Relaxed structures from a DFT study of a Ga vacancy near the interface of HfO2 on GaN(0001)

They can include metastable forms and reference structures, such as a clean host or a free molecule. Learned potentials proposed many of the starting structures, and made any amorphous part.

A periodic cell (Ga74H4Hf36N75O73, charge +1, net moment 4 μB), relaxed in r2SCAN:
262
Lattice="11.4785 0 0 -0.4415 11.47 0 0.3635 -0.1144 23.3649" pbc="T T T"
N 6.78 0.446 0.042
N 9.02 2.645 0.12
N 5.823 3.447 0.059
N 2.609 4.004 0.14
N 4.923 6.436 0.123
N 1.868 7.062 0.131
N 10.29 7.903 0.1
N 0.628 1.642 0.243
N 11.018 4.747 0.174
N 7.043 8.673 0.195
N 4.192 9.393 0.22
N 1.04 10.302 0.152
N 8.052 5.677 0.269
N 9.401 10.966 0.348
N 3.72 1.026 0.393
Ga 4.414 4.624 0.705
Ga 0.591 8.467 0.704
Ga 8.862 9.115 0.718
Ga 8.54 0.881 0.769
Ga 5.465 1.681 0.803
Ga 7.599 3.829 0.773
Ga 1.296 5.304 0.797
Ga 9.876 6.141 0.829
Ga 5.88 10.107 0.825
Ga 2.846 10.646 0.787
Ga 2.301 2.243 0.94
Ga 10.794 2.949 0.874
Ga 6.67 6.899 0.936
Ga 3.582 7.651 0.884
Ga -0.276 11.449 1.042
N 8.531 0.793 2.745
N 5.505 1.599 2.733
N 7.647 3.856 2.748
N 4.497 4.622 2.697
N 0.549 8.446 2.714
N 8.925 9.181 2.73
N 1.383 5.361 2.757
N 9.819 6.139 2.788
N 6.704 6.895 2.843
N 3.601 7.662 2.817
N 5.861 10.005 2.786
N 2.784 10.748 2.829
N 2.362 2.294 2.913
N 10.766 3.014 2.876
N 0.132 0.022 2.965
Ga 6.779 0.293 3.395
Ga 3.766 1.064 3.389
Ga 8.956 2.561 3.411
Ga 5.859 3.396 3.351
Ga 2.749 4.125 3.382
Ga 11.12 4.843 3.426
Ga 8.059 5.631 3.426
Ga 4.923 6.38 3.418
Ga 1.821 7.145 3.401
Ga 10.258 7.933 3.387
Ga 7.169 8.702 3.406
Ga 4.095 9.449 3.415
Ga 9.36 10.952 3.426
Ga 1.024 10.179 3.462
Ga 0.63 1.803 3.577
N 6.711 0.241 5.343
N 5.839 3.355 5.308
N 2.771 4.343 5.28
N 8.928 2.531 5.383
N 11.083 4.837 5.395
N 8.017 5.613 5.38
N 4.936 6.388 5.367
N 1.8 7.148 5.368
N 10.201 7.899 5.363
N 7.141 8.676 5.367
N 4.05 9.395 5.367
N 0.923 10.144 5.41
N 9.347 10.965 5.389
N 0.659 1.816 5.674
Ga 5.384 1.549 5.838
Ga 8.462 0.751 6.029
Ga 7.596 3.827 5.991
Ga 4.517 4.6 5.975
Ga 1.347 5.374 6.019
Ga 9.766 6.129 6.027
Ga 6.688 6.897 6.009
Ga 3.576 7.621 6.002
Ga 0.468 8.373 6.043
Ga 8.889 9.169 6.035
Ga 5.796 9.924 5.998
Ga 2.692 10.631 6.05
Ga 10.629 3.105 6.101
Ga 11.106 11.397 6.084
N 1.835 2.328 6.281
N 2.032 2.216 7.682
N 5.277 1.479 7.79
N 7.528 3.784 7.936
N 4.431 4.543 7.906
N 5.752 9.892 7.945
N 8.4 0.714 7.975
N 10.587 3.047 8.046
N 1.318 5.321 7.974
N 9.724 6.087 7.99
N 6.631 6.859 7.972
N 3.537 7.595 7.964
N 0.427 8.345 7.999
N 8.84 9.136 7.994
N 2.636 10.581 8.001
N 11.013 11.398 8.01
Ga 3.524 0.936 8.404
Ga 5.743 3.249 8.489
Ga 2.66 4.032 8.465
Ga 6.612 0.199 8.554
Ga 0.373 1.696 8.635
Ga 8.808 2.492 8.611
Ga 7.949 5.577 8.596
Ga 4.86 6.33 8.593
Ga 1.778 7.105 8.626
Ga 7.074 8.646 8.648
Ga 4.01 9.364 8.621
Ga 0.862 10.127 8.621
Ga 11.039 4.845 8.674
Ga 10.136 7.86 8.675
Ga 9.262 10.895 8.682
N 3.544 1 10.343
N 5.756 3.228 10.409
N 2.699 3.99 10.409
N 6.623 0.187 10.501
N 7.919 5.557 10.542
N 0.859 10.164 10.539
N 0.494 1.736 10.572
N 8.828 2.46 10.57
N 4.823 6.328 10.554
N 1.749 7.092 10.602
N 10.123 7.854 10.632
N 7.057 8.663 10.598
N 3.981 9.394 10.567
N 9.299 10.915 10.639
N 11.052 4.836 10.671
Ga 5.303 1.474 11.086
Ga 2.304 2.24 11.11
Ga 10.607 3.011 11.094
Ga 7.476 3.753 11.063
Ga 4.467 4.496 11.089
Ga 1.428 5.246 11.129
Ga 6.61 6.872 11.143
Ga 2.645 10.706 11.052
Ga 8.356 0.651 11.191
Ga 3.518 7.632 11.205
Ga 0.408 8.411 11.153
Ga 11.506 -0.053 11.291
Ga 9.639 6.091 11.32
Ga 5.713 9.93 11.29
Ga 8.812 9.133 11.379
O 2.466 11.026 12.836
O 5.266 1.295 12.879
O 10.561 2.765 12.936
O 7.473 3.631 12.928
O 4.792 4.224 12.908
O 2.06 5.239 12.921
H 8.801 9.214 12.928
O 2.455 2.378 12.988
O 6.382 6.889 12.982
O 0.587 8.596 13.016
O 0.291 0.061 13.148
O 8.239 0.588 13.111
O 9.186 6.18 13.091
O 3.364 7.843 13.085
O 5.599 9.918 13.149
Hf 8.784 2.44 13.921
Hf 1.52 7.015 13.891
Hf 0.676 1.914 13.998
Hf 3.902 0.809 14.147
Hf 6.453 5.098 14.084
Hf 5.122 8.028 14.182
Hf 3.353 4.329 14.319
Hf 1.221 10.172 14.331
O 4.704 6.003 14.615
O 11.432 5.94 14.671
Hf 6.888 11.041 14.685
Hf 9.43 6.15 15.025
O 6.833 8.961 14.957
O 1.883 0.788 15.142
O 8.936 4.076 15.066
O 3.085 10.413 15.137
O 1.488 3.388 15.204
O 10.459 1.82 15.381
O 3.976 2.529 15.427
O 2.416 5.887 15.417
O 5.554 0.389 15.515
O 1.452 8.25 15.477
O 7.764 1.666 15.552
O 7.436 6.315 15.581
O 6.052 4.075 15.768
O -0.132 10.145 15.811
O 8.578 10.684 15.873
O 4.299 8.353 16.111
O 9.712 7.91 16.23
Hf 0.701 4.924 16.331
Hf 7.852 8.791 16.639
Hf 10.728 0.159 16.688
Hf 6.015 2.211 16.692
Hf 4.191 10.373 16.83
Hf 9.375 3.108 16.92
O 9.99 5.231 16.863
Hf 2.538 2.206 17.026
Hf 2.995 7.093 17.002
O 6.255 10.178 17.067
Hf 0.018 8.567 17.184
O 4.663 5.83 17.307
O 2.435 4.334 17.374
Hf 6.687 5.439 17.422
O 0.738 6.571 17.514
O 0.87 1.192 17.556
O 7.545 3.431 17.597
O 11.397 3.58 17.619
O 3.57 0.502 17.69
O 6.904 7.488 17.91
O 2.08 8.883 17.852
O 9.824 1.412 18.06
O 4.444 2.817 18.087
O 10.678 10.189 18.206
O 6.137 0.911 18.341
O 8.227 9.557 18.636
Hf 3.841 4.71 18.814
O 8.436 5.783 18.824
O 4.458 9.804 18.812
Hf 10.408 5.606 18.864
O 3.097 6.707 19.078
O 10.452 7.638 19.118
Hf 6.404 10.55 19.115
Hf 11.565 2.25 19.207
O 5.883 4.835 19.25
O 2.18 2.706 19.346
Hf 4.339 1.143 19.61
O 10.107 3.707 19.656
Hf 7.941 7.582 19.707
Hf 2.881 8.922 19.701
Hf 9.677 10.465 19.947
O 11.423 0.561 20.334
O 2.365 10.721 20.336
O 8.387 0.144 20.389
O 6.473 8.922 20.421
O 5.73 0.035 20.71
O 5.566 2.494 20.687
O 1.394 5.111 20.761
O 1.38 7.893 20.832
O 3.936 4.698 20.974
O 9.07 8.741 20.994
O 10.096 5.892 21.082
O 4.031 7.941 21.125
Hf 6.205 4.391 21.157
O 6.914 6.463 21.178
O 0.236 2.843 21.314
O 7.975 3.38 21.269
Hf 10.873 7.826 21.297
O 11.204 9.859 21.257
Hf 7.124 1.304 21.438
O 2.988 1.471 21.362
Hf 2.674 6.444 21.422
Hf 2.178 3.341 21.46
Hf 1.478 -0.061 21.617
Hf 10.036 3.917 21.688
Hf 5.815 8.041 22.05
H 8.322 5.794 22.641
H 3.984 1.01 22.739
H 9.903 10.85 22.704

A periodic cell (Ga74H4Hf36N75O73, charge +1, net moment 4 μB), relaxed in r2SCAN:
262
Lattice="11.4785 0 0 -0.4415 11.47 0 0.3635 -0.1144 23.3649" pbc="T T T"
N 6.779 0.424 0.062
N 9.03 2.622 0.12
N 5.843 3.38 0.056
N 2.627 3.981 0.135
N 4.942 6.406 0.105
N 10.29 7.88 0.1
N 1.027 10.269 0.126
N 0.629 1.619 0.238
N 11.049 4.728 0.206
N 1.874 7.026 0.153
N 7.051 8.652 0.196
N 4.209 9.358 0.199
N 8.068 5.644 0.27
N 3.716 0.989 0.381
N 9.399 10.946 0.351
Ga 4.444 4.585 0.661
Ga 0.591 8.438 0.702
Ga 8.866 9.095 0.72
Ga 8.539 0.861 0.779
Ga 5.454 1.632 0.844
Ga 7.606 3.796 0.776
Ga 1.329 5.265 0.832
Ga 9.892 6.117 0.837
Ga 5.886 10.086 0.828
Ga 2.84 10.599 0.753
Ga 2.306 2.218 0.924
Ga 10.801 2.926 0.881
Ga 6.687 6.876 0.924
Ga 3.597 7.62 0.876
Ga -0.273 11.423 1.032
N 4.577 4.603 2.648
N 0.548 8.4 2.714
N 8.931 9.161 2.731
N 2.763 10.662 2.742
N 8.523 0.777 2.756
N 5.448 1.546 2.772
N 7.658 3.821 2.754
N 1.449 5.298 2.835
N 9.838 6.108 2.797
N 6.726 6.876 2.834
N 3.613 7.629 2.806
N 5.864 9.986 2.789
N 2.36 2.284 2.894
N 10.775 2.995 2.886
N 0.135 0 2.955
Ga 6.766 0.278 3.419
Ga 3.686 0.967 3.373
Ga 8.97 2.539 3.429
Ga 5.878 3.332 3.356
Ga 2.874 4.075 3.377
Ga 8.07 5.601 3.424
Ga 4.945 6.363 3.388
Ga 1.837 7.118 3.412
Ga 10.258 7.909 3.391
Ga 7.174 8.684 3.402
Ga 4.094 9.423 3.393
Ga 1.023 10.143 3.432
Ga 9.359 10.936 3.421
Ga 11.144 4.816 3.454
Ga 0.638 1.785 3.572
N 3.809 0.795 5.268
N 5.856 3.293 5.314
N 4.901 6.356 5.339
N 6.749 0.233 5.366
N 8.956 2.526 5.401
N 11.069 4.849 5.413
N 8.007 5.602 5.378
N 1.798 7.142 5.371
N 10.207 7.904 5.368
N 7.135 8.652 5.365
N 4.06 9.376 5.354
N 0.952 10.165 5.392
N 9.352 10.949 5.383
N 0.667 1.828 5.674
Ga 4.494 4.552 5.862
Ga 8.482 0.745 6.037
Ga 5.422 1.515 5.957
Ga 7.606 3.813 5.997
Ga 9.753 6.138 6.035
Ga 6.672 6.875 6.001
Ga 3.567 7.617 5.996
Ga 0.475 8.392 6.038
Ga 8.882 9.161 6.035
Ga 5.808 9.922 5.992
Ga 2.721 10.628 5.998
Ga 10.657 3.114 6.129
Ga 1.335 5.379 6.095
Ga 11.099 11.391 6.062
N 1.937 2.012 6.278
N 2.042 2.201 7.684
N 4.385 4.541 7.815
N 5.321 1.497 7.886
N 7.521 3.805 7.941
N 5.755 9.912 7.941
N 2.657 10.659 7.934
N 8.414 0.727 7.986
N 9.701 6.119 7.997
N 6.606 6.866 7.96
N 3.519 7.628 7.956
N 0.426 8.394 7.994
N 8.832 9.153 7.992
N 11.018 11.429 7.991
N 10.576 3.076 8.072
N 1.257 5.386 8.065
Ga 3.546 0.988 8.444
Ga 2.613 4.069 8.425
Ga 5.733 3.28 8.492
Ga 6.634 0.211 8.585
Ga 0.368 1.728 8.636
Ga 8.8 2.508 8.621
Ga 7.932 5.598 8.597
Ga 4.828 6.339 8.558
Ga 1.763 7.156 8.648
Ga 7.063 8.657 8.64
Ga 4.004 9.405 8.597
Ga 0.886 10.178 8.595
Ga 10.993 4.876 8.714
Ga 10.136 7.889 8.676
Ga 9.272 10.912 8.68
N 3.545 1.024 10.371
N 5.744 3.266 10.412
N 2.687 4.011 10.384
N 6.629 0.203 10.525
N 7.91 5.581 10.543
N 4.806 6.344 10.525
N 3.973 9.422 10.547
N 0.87 10.194 10.518
N 0.488 1.761 10.573
N 8.817 2.479 10.581
N 1.741 7.127 10.618
N 10.12 7.879 10.634
N 7.048 8.679 10.591
N 9.305 10.932 10.637
N 11.029 4.859 10.704
Ga 5.309 1.503 11.095
Ga 2.298 2.269 11.112
Ga 10.597 3.03 11.105
Ga 7.468 3.779 11.067
Ga 4.447 4.52 11.085
Ga 1.416 5.271 11.113
Ga 6.593 6.889 11.13
Ga 2.647 10.729 11.063
Ga 8.362 0.667 11.2
Ga 3.514 7.659 11.195
Ga 0.403 8.447 11.152
Ga 11.512 -0.031 11.285
Ga 9.624 6.121 11.333
Ga 5.707 9.947 11.288
Ga 8.804 9.153 11.375
O 2.469 11.04 12.844
O 5.269 1.322 12.889
O 10.554 2.772 12.943
O 7.464 3.651 12.932
O 4.777 4.247 12.902
O 2.051 5.257 12.909
H 8.781 9.236 12.923
O 2.446 2.406 12.99
O 6.357 6.909 12.968
O 0.581 8.623 13.015
O 0.295 0.074 13.143
O 8.244 0.6 13.117
O 9.158 6.21 13.098
O 3.358 7.864 13.077
O 5.586 9.933 13.146
Hf 8.774 2.459 13.922
Hf 1.51 7.032 13.881
Hf 0.669 1.924 14.001
Hf 6.436 5.12 14.078
Hf 3.904 0.823 14.153
Hf 5.11 8.049 14.18
Hf 3.336 4.341 14.31
Hf 1.222 10.187 14.337
O 4.691 6.021 14.615
O 11.421 5.959 14.665
Hf 6.884 11.057 14.682
Hf 9.42 6.168 15.029
O 6.824 8.98 14.956
O 1.885 0.803 15.142
O 8.941 4.089 15.068
O 3.087 10.426 15.143
O 1.475 3.401 15.206
O 10.455 1.83 15.386
O 3.97 2.545 15.425
O 2.402 5.898 15.408
O 5.552 0.402 15.52
O 1.449 8.264 15.47
O 7.76 1.68 15.553
O 7.424 6.331 15.574
O 6.052 4.088 15.761
O -0.134 10.161 15.815
O 8.57 10.699 15.874
O 4.295 8.366 16.114
O 9.704 7.927 16.231
Hf 0.69 4.94 16.328
Hf 7.842 8.808 16.639
Hf 10.718 0.168 16.692
Hf 6.009 2.225 16.692
Hf 4.189 10.385 16.839
Hf 9.37 3.12 16.921
O 9.981 5.248 16.864
Hf 2.534 2.219 17.026
Hf 2.989 7.103 16.992
O 6.25 10.185 17.078
Hf 0.013 8.58 17.183
O 4.657 5.837 17.302
O 2.424 4.348 17.372
Hf 6.681 5.448 17.414
O 0.736 6.588 17.507
O 0.86 1.211 17.55
O 7.539 3.441 17.595
O 11.385 3.608 17.637
O 3.562 0.514 17.692
O 6.907 7.492 17.906
O 2.076 8.892 17.852
O 9.819 1.423 18.063
O 4.441 2.832 18.082
O 10.669 10.195 18.21
O 6.126 0.917 18.337
O 8.221 9.571 18.64
Hf 3.83 4.724 18.81
O 8.432 5.78 18.831
O 4.452 9.816 18.821
Hf 10.403 5.597 18.871
O 3.089 6.717 19.066
O 10.439 7.631 19.124
Hf 6.399 10.564 19.128
Hf 11.562 2.253 19.208
O 5.878 4.849 19.242
O 2.183 2.705 19.34
Hf 4.337 1.156 19.607
O 10.096 3.698 19.668
Hf 7.944 7.588 19.699
Hf 2.881 8.914 19.7
Hf 9.665 10.475 19.953
O 11.418 0.565 20.335
O 2.358 10.706 20.342
O 8.375 0.157 20.407
O 6.468 8.924 20.418
O 5.723 0.049 20.719
O 5.567 2.507 20.676
O 1.406 5.104 20.739
O 1.377 7.887 20.848
O 3.941 4.704 20.972
O 9.062 8.744 20.997
Hf 6.209 4.404 21.137
O 10.111 5.88 21.093
O 4.032 7.919 21.12
O 6.929 6.462 21.17
O 11.194 9.858 21.248
O 0.242 2.846 21.315
O 7.977 3.389 21.272
Hf 10.865 7.826 21.295
O 2.987 1.468 21.353
Hf 2.667 6.438 21.431
Hf 7.108 1.319 21.466
Hf 2.184 3.336 21.451
Hf 1.474 -0.071 21.615
Hf 10.033 3.907 21.694
Hf 5.819 8.035 22.044
H 8.341 5.765 22.642
H 4 0.987 22.728
H 9.893 10.834 22.706

A periodic cell (Ga74H4Hf36N75O73, charge +1, net moment 4 μB), relaxed in r2SCAN:
262
Lattice="11.4785 0 0 -0.4415 11.47 0 0.3635 -0.1144 23.3649" pbc="T T T"
N 6.721 0.381 0.065
N 8.971 2.573 0.12
N 5.775 3.35 0.108
N 4.896 6.319 0.135
N 10.254 7.825 0.097
N 1.006 10.19 0.076
N 0.571 1.539 0.217
N 2.571 3.911 0.153
N 11.001 4.669 0.211
N 1.842 6.958 0.155
N 6.995 8.587 0.206
N 4.173 9.293 0.207
N 8.021 5.598 0.281
N 9.311 10.876 0.298
N 3.671 0.933 0.382
Ga 0.563 8.367 0.69
Ga 8.811 9.024 0.703
Ga 2.804 10.539 0.736
Ga 8.483 0.809 0.771
Ga 7.55 3.753 0.791
Ga 4.362 4.518 0.754
Ga 1.284 5.201 0.846
Ga 9.847 6.064 0.838
Ga 5.843 10.037 0.832
Ga 5.403 1.589 0.861
Ga 2.243 2.143 0.921
Ga 10.75 2.857 0.861
Ga 6.628 6.813 0.945
Ga 3.565 7.555 0.886
Ga -0.347 11.307 0.932
N 8.473 0.728 2.739
N 0.523 8.306 2.699
N 8.873 9.075 2.709
N 2.734 10.599 2.725
N 5.396 1.507 2.79
N 7.581 3.782 2.767
N 4.404 4.508 2.794
N 1.384 5.227 2.843
N 9.786 6.046 2.797
N 3.578 7.568 2.821
N 5.828 9.941 2.792
N -0.388 11.281 2.825
N 2.259 2.165 2.894
N 10.72 2.913 2.882
N 6.653 6.808 2.856
Ga 6.72 0.238 3.42
Ga 3.635 0.902 3.373
Ga 8.901 2.496 3.424
Ga 5.803 3.295 3.4
Ga 8.02 5.557 3.437
Ga 4.878 6.286 3.439
Ga 1.809 7.038 3.415
Ga 10.225 7.85 3.375
Ga 7.123 8.623 3.402
Ga 4.064 9.367 3.392
Ga 1.001 10.053 3.382
Ga 9.287 10.854 3.373
Ga 0.517 1.57 3.475
Ga 2.678 3.932 3.495
Ga 11.087 4.75 3.453
N 3.809 0.78 5.267
N 0.98 10.097 5.339
N 9.328 10.935 5.331
N 6.737 0.224 5.365
N 8.867 2.541 5.38
N 5.796 3.307 5.359
N 11.061 4.846 5.409
N 7.997 5.6 5.392
N 4.892 6.323 5.39
N 1.82 7.053 5.386
N 10.21 7.893 5.35
N 7.134 8.643 5.364
N 4.062 9.355 5.355
N 2.644 3.891 5.643
Ga 11.126 11.406 5.864
Ga 8.48 0.752 6.012
Ga 5.422 1.512 5.968
Ga 7.563 3.821 6.011
Ga 9.748 6.134 6.032
Ga 6.67 6.877 6.018
Ga 3.578 7.606 6.018
Ga 0.489 8.345 6.018
Ga 8.891 9.157 6.016
Ga 5.812 9.918 5.992
Ga 2.725 10.616 5.982
Ga 10.614 3.085 6.103
Ga 4.519 4.564 6.055
Ga 1.306 5.329 6.102
N 2.493 2.612 6.246
N 2.336 2.503 7.658
N 11.564 0.078 7.828
N 5.396 1.546 7.899
N 5.799 9.95 7.942
N 2.709 10.729 7.916
N 8.464 0.775 7.961
N 7.57 3.849 7.959
N 4.509 4.643 7.973
N 1.342 5.42 8.039
N 9.754 6.169 7.994
N 6.676 6.929 7.978
N 3.57 7.674 7.977
N 0.473 8.44 7.971
N 8.895 9.22 7.971
N 10.613 3.158 8.084
Ga 3.62 1.062 8.438
Ga 0.502 1.855 8.47
Ga 0.931 10.247 8.526
Ga 6.692 0.248 8.581
Ga 8.854 2.551 8.618
Ga 5.807 3.321 8.557
Ga 2.739 4.204 8.571
Ga 7.989 5.642 8.609
Ga 4.916 6.431 8.628
Ga 1.808 7.205 8.641
Ga 7.129 8.716 8.643
Ga 4.044 9.46 8.596
Ga 9.365 10.999 8.603
Ga 11.058 4.938 8.709
Ga 10.182 7.943 8.658
N 3.606 1.082 10.369
N 6.686 0.246 10.521
N 0.577 1.827 10.461
N 5.805 3.309 10.469
N 2.755 4.096 10.48
N 4.019 9.475 10.546
N 0.919 10.251 10.458
N 8.871 2.523 10.578
N 7.967 5.633 10.556
N 4.871 6.416 10.584
N 1.788 7.176 10.61
N 10.174 7.934 10.614
N 7.112 8.732 10.596
N 9.383 10.997 10.569
N 11.089 4.918 10.701
Ga 10.669 3.067 11.048
Ga 2.69 10.786 11.04
Ga 5.371 1.54 11.118
Ga 2.353 2.323 11.11
Ga 7.537 3.829 11.082
Ga 4.523 4.584 11.138
Ga 0.455 8.51 11.125
Ga 11.582 0.047 11.213
Ga 8.429 0.707 11.171
Ga 1.455 5.335 11.158
Ga 6.665 6.949 11.169
Ga 3.554 7.719 11.209
Ga 9.684 6.178 11.331
Ga 8.877 9.225 11.342
Ga 5.759 9.992 11.282
O 2.506 11.068 12.828
O 5.327 1.326 12.912
O 10.602 2.793 12.897
O 7.506 3.701 12.943
H 8.859 9.338 12.89
O 2.478 2.433 12.993
O 4.804 4.258 12.951
O 2.072 5.299 12.95
O 6.398 6.928 13.004
O 0.621 8.662 12.992
O 0.344 0.125 13.081
O 8.294 0.624 13.091
O 9.222 6.289 13.096
O 3.376 7.905 13.089
O 5.631 9.962 13.138
Hf 8.819 2.482 13.898
Hf 1.52 7.07 13.897
Hf 0.693 1.954 13.986
Hf 6.444 5.132 14.107
Hf 3.932 0.842 14.152
Hf 5.122 8.066 14.193
Hf 3.347 4.367 14.343
Hf 1.243 10.226 14.317
O 4.7 6.055 14.632
Hf 6.898 11.085 14.639
O 11.436 5.995 14.686
Hf 9.43 6.2 15.03
O 6.821 9.008 14.968
O 1.902 0.822 15.129
O 8.981 4.11 15.055
O 3.107 10.446 15.133
O 1.482 3.427 15.207
O 10.468 1.844 15.359
O 3.982 2.551 15.434
O 2.408 5.927 15.431
O 5.577 0.404 15.529
O 7.769 1.714 15.519
O 1.45 8.305 15.472
O 7.435 6.334 15.596
O 6.044 4.102 15.784
O -0.135 10.19 15.781
O 8.556 10.72 15.872
O 4.296 8.381 16.124
O 9.703 7.955 16.227
Hf 0.691 4.963 16.342
Hf 10.708 0.181 16.674
Hf 6.019 2.224 16.699
Hf 7.831 8.826 16.652
Hf 4.197 10.393 16.847
Hf 9.369 3.138 16.905
O 9.973 5.273 16.872
Hf 2.535 2.218 17.023
Hf 2.996 7.117 17.012
O 6.244 10.17 17.118
Hf 0.017 8.603 17.151
O 4.654 5.845 17.323
O 2.421 4.345 17.374
Hf 6.678 5.449 17.441
O 0.848 1.227 17.533
O 0.731 6.614 17.51
O 7.543 3.437 17.595
O 3.548 0.509 17.691
O 11.371 3.636 17.654
O 6.908 7.491 17.918
O 2.068 8.898 17.861
O 9.811 1.437 18.041
O 4.436 2.828 18.084
O 10.65 10.195 18.185
O 6.108 0.906 18.342
O 8.208 9.562 18.66
Hf 3.82 4.715 18.818
O 8.408 5.759 18.848
O 4.436 9.8 18.83
Hf 10.38 5.579 18.885
O 3.07 6.706 19.077
O 10.38 7.612 19.149
Hf 11.543 2.252 19.201
Hf 6.38 10.548 19.152
O 2.175 2.692 19.338
O 5.861 4.834 19.267
Hf 4.312 1.148 19.61
O 10.059 3.677 19.674
Hf 7.939 7.576 19.713
Hf 2.865 8.906 19.711
Hf 9.65 10.463 19.944
O 11.407 0.552 20.309
O 2.351 10.71 20.323
O 8.358 0.151 20.42
O 6.449 8.904 20.441
O 5.696 0.037 20.725
O 5.535 2.492 20.696
O 1.367 5.084 20.728
O 1.347 7.874 20.847
O 3.902 4.685 20.983
O 9.036 8.745 21.023
O 10.082 5.855 21.108
O 4.002 7.893 21.131
Hf 6.154 4.392 21.178
O 6.907 6.436 21.183
O 11.178 9.841 21.218
O 11.693 2.829 21.312
O 7.927 3.378 21.305
Hf 10.834 7.809 21.295
O 2.958 1.454 21.358
Hf 2.624 6.418 21.426
Hf 7.079 1.302 21.481
Hf 2.156 3.318 21.451
Hf 1.452 -0.088 21.594
Hf 9.993 3.883 21.696
Hf 5.792 7.988 22.046
H 9.753 10.759 22.65
H 3.969 0.945 22.73
H 8.287 5.724 22.654
